Q: What does HSE06, of the electrons alone, at long wavelengths give for BaBi6O4(PO4)4 [P-1]?
A: The birefringence is 0.063 and the refractive index is 1.970.

Task: estimate the r²SCAN result for Al2OsRu2Ti [P-3m1].
Answer: shear modulus 115 GPa and Young's modulus 297 GPa